Calculated properties

Crystal; Space group; Method; Calculated band gap [eV]
TaNbO5; Cm; DFT (PBE); 2.86